First-principles data

Task: estimate the r²SCAN+U result for TiV3Sb2(PO4)6 in P1, No. 1.
Answer: minimum P–O interatomic distance 1.50 Å, minimum V–O interatomic distance 1.90 Å, minimum Ti–O interatomic distance 1.97 Å and minimum Sb–O interatomic distance 2.08 Å

Q: What does DFT-r2SCAN give for Ba3Ag4Ge2 in C2/m?
A: The minimum Ag–Ge interatomic distance is 2.59 Å and the minimum Ba–Ag interatomic distance is 3.44 Å.

Task: estimate the DFT-r2SCAN result for TlIn2F4 in P1, No. 1.
Answer: minimum In–F interatomic distance 2.09 Å and minimum Tl–F interatomic distance 2.57 Å

Task: estimate the r²SCAN+rVV10 result for BaThAs2 in R-3m, No. 166.
Answer: minimum Th–As interatomic distance 3.01 Å and minimum Ba–As interatomic distance 3.33 Å

Q: What does DFT-r2SCAN give for Ca4Ni2CuC5 in C2/m, No. 12?
A: The shortest C–C distance is 1.29 Å, the minimum Ni–C interatomic distance is 1.80 Å, the minimum Cu–C interatomic distance is 1.91 Å and the minimum Ca–C interatomic distance is 2.54 Å.

Task: estimate the r²SCAN+rVV10 result for BaSrAs in F-43m, No. 216.
Answer: minimum Ba–As interatomic distance 3.30 Å and minimum Sr–As interatomic distance 3.30 Å

Task: estimate the DFT-r2SCAN result for ordered Y2CTe0.5S0.5 in P-6m2, No. 187.
Answer: minimum Y–C interatomic distance 2.54 Å, minimum Y–S interatomic distance 2.87 Å and minimum Y–Te interatomic distance 3.11 Å

Task: estimate the DFT-r2SCAN result for Y5Mg4Hf in P4/mmm, No. 123.
Answer: minimum Y–Mg interatomic distance 3.27 Å and minimum Y–Hf interatomic distance 3.33 Å

Q: What does DFT-r2SCAN give for Y2PdGa6 in P-3m1, No. 164?
A: The minimum Pd–Ga interatomic distance is 2.57 Å and the minimum Y–Ga interatomic distance is 3.08 Å.

Q: What does DFT-r2SCAN give for Y5Rh19P12 in P-62m?
A: The minimum Rh–P interatomic distance is 2.26 Å and the minimum Y–P interatomic distance is 2.95 Å.

Task: estimate the DFT-r2SCAN result for Ca6RhAg5 in Cmmm.
Answer: minimum Ca–Rh interatomic distance 3.02 Å and minimum Ca–Ag interatomic distance 3.09 Å

Q: What does r²SCAN+rVV10 give for C6H15NO4 in P-3, No. 147?
A: The minimum H–O interatomic distance is 0.99 Å, the minimum C–H interatomic distance is 1.09 Å and the minimum O–N interatomic distance is 1.39 Å.

Task: estimate the DFT-r2SCAN result for Ra2AgF6 in Cmce, No. 64.
Answer: minimum Ag–F interatomic distance 2.08 Å and minimum Ra–F interatomic distance 2.69 Å

Task: estimate the r²SCAN+rVV10 result for TlBiSeCl2 in Cmcm.
Answer: minimum Bi–Cl interatomic distance 2.69 Å, minimum Bi–Se interatomic distance 2.93 Å and minimum Tl–Cl interatomic distance 3.17 Å

Q: What does r²SCAN+U+rVV10 give for RbPuVCl6 in P-31c, No. 163?
A: The minimum V–Cl interatomic distance is 2.50 Å, the minimum Pu–Cl interatomic distance is 2.72 Å and the minimum Rb–Cl interatomic distance is 3.23 Å.

Task: estimate the DFT-r2SCAN result for MoCr5Ir6 in Immm, No. 71.
Answer: minimum Cr–Ir interatomic distance 2.64 Å and minimum Mo–Ir interatomic distance 2.67 Å

Q: What does r²SCAN+rVV10 give for K7Fe4Te8 in Cc, No. 9?
A: The minimum Fe–Te interatomic distance is 2.49 Å, the shortest Fe–Fe distance is 2.57 Å and the minimum K–Te interatomic distance is 3.41 Å.

Q: What does DFT-r2SCAN give for Pd5Pt in C2/m, No. 12?
A: The shortest Pd–Pd distance is 2.75 Å and the minimum Pd–Pt interatomic distance is 2.76 Å.

Q: What does DFT-r2SCAN give for Rb6O in P63/m, No. 176?
A: The minimum Rb–O interatomic distance is 2.70 Å and the shortest Rb–Rb distance is 3.95 Å.

Task: estimate the DFT-r2SCAN result for MnRuIrSi in F-43m, No. 216.
Answer: minimum Mn–Ir interatomic distance 2.57 Å, minimum Mn–Ru interatomic distance 2.57 Å and minimum Ru–Si interatomic distance 2.57 Å

Q: What does r²SCAN+rVV10 give for BiPt2Te3 in P-3m1, No. 164?
A: The minimum Pt–Te interatomic distance is 2.66 Å and the minimum Bi–Pt interatomic distance is 2.82 Å.

Q: What does r²SCAN+rVV10 give for BaSrAuSb in F-43m, No. 216?
A: The minimum Ba–Au interatomic distance is 3.48 Å, the minimum Ba–Sb interatomic distance is 3.48 Å and the minimum Sr–Au interatomic distance is 3.48 Å.

Q: What does r²SCAN+rVV10 give for C16H12N8Zn in C2/c?
A: The minimum C–H interatomic distance is 1.08 Å, the minimum C–N interatomic distance is 1.17 Å, the shortest C–C distance is 1.38 Å and the minimum Zn–N interatomic distance is 2.11 Å.

Task: estimate the r²SCAN+U result for Sr2Cu2GaAlO7 in Ima2, No. 46.
Answer: minimum Al–O interatomic distance 1.82 Å, minimum Ga–O interatomic distance 1.84 Å, minimum Cu–O interatomic distance 1.95 Å and minimum Sr–O interatomic distance 2.45 Å